DFT results

O vacancy with added H near the amorphous SiO₂/amorphous InGaZnO₄ interface (model 2), a-SiO₂ side of interface 1, d = 5.7 Å by HSE06 (remark: one site in one model; the passivant doesn't stay bonded at the defect; its depth differs with its charge; not checked against measurements) -> energy gain on capture of a free H atom (positive if bound), Fermi level at the a-InGaZnO₄ valence band maximum 5.11 eV, hydrogen binding energy (positive when bound, relative to the free atom) for a midgap Fermi level in amorphous InGaZnO₄ 3.80 eV
Cu on Ga's site with added H near the interface of amorphous Al2O3 on amorphous InGaZnO4, 1.9 Å into the amorphous InGaZnO4 from interface 1 by r²SCAN (remark: one site in one model; not checked against measurements) -> Eb(H) at constant q = 0 (vs. free H atom, Eb > 0 means bound) 4.25 eV, hydrogen binding energy (positive when bound, relative to the free atom) for a midgap Fermi level in amorphous InGaZnO₄ 4.25 eV